[scalar-relativistic r2SCAN] neutral Ne atom interacting with a neutral Mg atom in vacuum, unrestricted formalism, lowest electronic state obtained: ⟨S²⟩(R = 0.35 Å) = 2.03, ⟨S²⟩(R = 0.4 Å) = 2.03, ⟨S²⟩(R = 0.45 Å) = 2.03, ⟨S²⟩(R = 0.5 Å) = 2.03, ⟨S²⟩(R = 0.6 Å) = 2.02, ⟨S²⟩(R = 0.7 Å) = 2.02
[optB86b-vdW on r2SCAN geometries] Ta2AlC in P63/mmc, neutral Al vacancy (remark: not checked against measurements): E_form vs. elemental bulk Al = 2.91 eV
[HSE06 on r2SCAN geometries] amorphous In-Ga-Zn-O (In:Ga:Zn = 1:2:1), metal with the most spin at an O vacancy holding one H (charge 0; with one electron trapped on metals) (remark: not checked against measurements; a learned potential made the glass; this method's Ga and In couplings were 30 to 70% too small in two measured radicals; the isotropic part lacks core polarization; such forms are almost never the stable ones; some sites may ionize in a larger cell): isotropic ¹¹⁵In hyperfine coupling (mean over 8 sites where that is In) = 5046 MHz, ¹¹⁵In contact hyperfine constant (min over sites where that atom is In, N = 8) = 2311 MHz, highest ¹¹⁵In Fermi contact hyperfine coupling over 8 sites where the metal in question is In = 8398 MHz, scatter (1σ) of the isotropic ¹¹⁵In hyperfine coupling (over 8 sites where that is In) = 2559 MHz, isotropic ⁶⁹Ga hyperfine coupling (mean over 5 sites where that is Ga) = 1554 MHz, isotropic ⁶⁹Ga hyperfine coupling (lowest of 5 sites where that is Ga) = 1061 MHz
[a collision-limit estimate on ωB97M-V//PBE0-D3(BJ)] gas-phase reaction Mn2(CO)10 → 2 Mn(CO)5 (remark: not checked against measurements; unsure, as CCSD(T) disagrees; the dimer is a loose pair): upper bound on log10(k∞/s⁻¹) at 200 °C = 3.5, upper bound on log10(k∞/s⁻¹) at 300 °C = 6.5, upper bound on log10(k∞/s⁻¹) at 400 °C = 8.7
[HSEsol] alpha-Al2O3, point defect Cd_Al, energetically preferred configuration in each charge state (remark: not checked against measurements): (+1/0) donor level above the valence band = 0.97 eV, pressure coefficient of the (+1/0) charge transition level with respect to the valence band edge = 3 meV/GPa, linear pressure coefficient of E_CBM − ε(+1/0) = 47 meV/GPa
[harmonic transition-state theory on rev-vdW-DF2] SiCl2SiCl3* → SiCl3* + SiCl2* on Si-terminated PtSi(011) (b < a < c) (remark: this method missed its lab check on barriers; the saddle is mainly another motion than the bond's breaking; further bonds break past the saddle): log10 of the forward rate constant in s⁻¹ at 200 °C = 5.6, log10 of the forward rate constant in s⁻¹ at 300 °C = 6.8, log10 of the forward rate constant in s⁻¹ at 400 °C = 7.7, log10 of the reverse reaction rate per site in s⁻¹ at unit coverages and 300 °C = 2.0
[rev-vdW-DF2] reaction Ni(tmeda)Cl2* → Ni(CH3N(CH3)CH2CHN(CH3)CH3)Cl2* + H* on Ni-terminated δ-Ni2Si(100) (axes b < a < c), tmeda: tetramethylethylenediamine (remark: this method puts whole depositions too far uphill): ΔE_r (each adsorbed species calculated separately) = -0.89 eV
[PBEsol ΔSCF on r2SCAN+rVV10 geometries] clean Mo(110) surface, Cl atom (in Cl3Ti; bonded to Ti, and to Mo of the surface) of the adsorbed product of the step TiCl4 → TiCl3* + Cl*, 0.89 nm⁻² coverage (remark: its lab check passed, but had no case like this; the product may have lower forms): binding energy of the Cl 2p3/2 photoemission line (zero at the Fermi level, calibrated using one measured line) = 199.08 eV
[hybrid DFT (HSE06)] O in place of N in the a-HfO2 stack between TiN(001) electrodes, with an added 5.2 O/nm², electrode plane in contact with the oxide, interface 1, first shell of 1 Hf + 5 Ti, defect coverage 8.6×10¹³ cm⁻² (remark: one site in one model): net Bader charge of the O atom = -1.42 e
[DFT (r2SCAN)] interstitial O2 in an amorphous In–Ga–Zn oxide with atomic ratio In:Ga:Zn = 2:1:2, charge 0, as a triplet O2 molecule, with O bonded to no metal, and O bonded to Zn at 2.44 Å (remark: a learned potential made the glass): d_O–O = 1.220 Å, harmonic wavenumber of the highest localised defect vibration (host immobilised) = 1472 cm^-1, mean atoms-in-molecules (AIM) charge of that oxygen = -0.09 e
[RPBE//rev-vdW-DF2] reaction Ru(acac)2(CO)2* → Ru(acac)2(CO)* + CO* on Ru(0001) precovered with 12.6 Si per nm², 1.59 nm² cell, acac: acetylacetonate (remark: the layer has a lower arrangement that the search missed; the search may have missed a lower arrangement of the layer; DFT didn't follow the whole path): apparent activation energy relative to the gas-phase reactant = 2.20 eV
[r2SCAN+rVV10] adsorbate-free InP(110), reaction H2S(g) → SH* + H* (dissociative adsorption; SH goes to the In atom and H to the P atom) at two bonded surface atoms (bare In and bare P), lateral cell size 1.47 nm²: d_S–In (newly formed bond, final state) = 2.43 Å, d_H–P (newly formed bond, final state) = 1.42 Å
[hybrid DFT (HSE06)] monoclinic HfO2, (V_O + F_O) complex, charge 0, spin 1/2, on the O site with 4 Hf at a mean 2.20 Å and the O site with 3 Hf at a mean 2.08 Å, about C1 symmetry, nucleus: O with 4 Hf at 2.11 to 2.25 Å, 3.92 Å from the atom with the most spin: isotropic part of the ¹⁷O hyperfine tensor = -5.90 MHz, ¹⁷O dipolar hyperfine coupling T (A∥ = a_iso + 2T) = -3.50 MHz, ¹⁷O C_Q = -1.40 MHz, η_EFG = 0.14, net unpaired spin inside the atomic Voronoi polyhedron = 0.048 electrons, s contribution to the site's PAW-sphere spin magnetisation = 0.001 electrons
[ωB97M-V//r2SCAN+rVV10] SiMe3(NMe2) adsorbed on AlN(0001), with NH2 on three in four of the top Al atoms and NH3 on the rest, coverage 1.00 per nm², intact (remark: not checked against measurements; the slab has an unscreened polarization field): adsorption energy, negative when adsorption is favourable = -0.68 eV
[DFT (r2SCAN)] WSi2 in I4/mmm, #139, point defect Mo_i: magnetic moment on the Mo atom = 0.0 Bohr magnetons, V_rel = 27.7 Å³, closest Mo-Si contact = 2.35 Å, closest Mo-W contact = 2.49 Å
[ωB97M-V//ωB97X-D3(BJ)] reaction IrF3(NH2)(g) + e⁻ → IrF3⁻(g) + NH2(g) (remark: not checked against measurements; a ground state's spin is unsure): thermodynamic threshold (T = 0 K) = 0.09 eV
[hybrid DFT (HSE06)] carbon dangling bond back-bonded to three silicon atoms near the interface of SiO2 on the polar basal faces of 4H-SiC (model #4), 0.8 Å into the 4H-SiC from interface 2, the C face, (000-1), of 4H-SiC against SiO2, total charge 0, reaction: C• + H2 → C-H + H (remark: one path at one site in one model; the products have a lower arrangement; this method missed its lab check): E_a,rev = 0.21 eV, reaction energy = -0.10 eV
[PBE0-D3(BJ)//ωB97X-D3(BJ)] the gas-phase dissociative electron attachment e⁻ + InHMe → InH + CH3⁻ (remark: not checked against measurements): thermodynamic threshold (T = 0 K) = 1.23 eV
[optB88-vdW//rev-vdW-DF2] decomposition of adsorbed CHNH2 to adsorbed NH2 and adsorbed CH on Ir(111) with 9.7 preadsorbed F atoms per nm², lateral cell area: 1.03 nm² (remark: not checked against measurements): ΔE_r (each adsorbed species calculated separately) = 0.39 eV
[DFT (r2SCAN)] (10-11)-oriented Be surface in P63/mmc, #194, bulk cleaved between atomic layers separated by 1.43 Å, 15.5 Å slab, 1×1 in-plane cell, outermost Be after relaxation: out-of-plane displacement Δz from the bulk site (positive outward) = -0.03 Å, lateral atomic relaxation from the bulk-truncated position = 0.01 Å, d_min(Be-Be) = 2.152 Å
[r2SCAN+rVV10] 5-fold site of α-AlF3(01-12), reaction Al* + F* + C2H6(g) → Al(C2H5)* + HF(g) at a top Al atom (originally bonded to 5 F), A = 1.92 nm² per surface cell (remark: not checked against measurements; a state may be metastable): reaction energy of the ligand's uptake = 2.62 eV
[HSE06 + a hydrogenic model with r2SCAN's band mass] ZnInGaO4 in R3m, Hf on Zn's site (remark: spin-orbit coupling matters here, and is left out; less sure for a partly filled d or f shell; the host's gap may be too narrow): (+2/+1) double donor level above the valence band = 2.93 eV, (+2/+1) double donor level below the conduction band = 0.11 eV, (+1/0) donor level above the valence band = 3.01 eV, (+1/0) donor level below the conduction band = 0.03 eV
[DFT (r2SCAN)] diamond-cubic Ge in Fd-3m, Fe on Ge's site, net spin 5 μB at charge -1 and 4 μB at charge -2 (remark: one charge would lose its carrier to a band; such values missed their lab check): Franck–Condon relaxation energy in charge state -1 after a vertical transition from charge state -2 = 0.05 eV, Huang–Rhys factor on the q = -1 potential energy surface, starting from the q = -2 structure = 2.7, effective phonon energy at charge -1, -1/-2 configuration coordinate = 19 meV, Franck–Condon relaxation energy in charge state -2 after a vertical transition from charge state -1 = 0.05 eV, Huang–Rhys factor on the q = -2 potential energy surface, starting from the q = -1 structure = 2.6, effective phonon energy at charge -2, -1/-2 configuration coordinate = 19 meV
[r2SCAN + Boltzmann transport with a constant relaxation time] AlCuY in P-62m, #189, at the r2SCAN equilibrium geometry (remark: this method missed its lab check on Hall coefficients for a constant mean free path): ordinary R_H at 295 K (H ∥ a, low-field limit, negative if electron-like) = 1.74 ×10⁻¹⁰ m³/C, ordinary part of the weak-field Hall coefficient at 295 K for H//c (R_H < 0 if electron-like) = 4.70 ×10⁻¹⁰ m³/C, orientationally averaged weak-field ordinary Hall coefficient at 295 K = 2.73 ×10⁻¹⁰ m³/C